First-principles data

r²SCAN+rVV10 predicts that a (001)-oriented monoclinic AgHg₂InSe₄ surface (Cm) has an E_surf of 0.37 J m-2.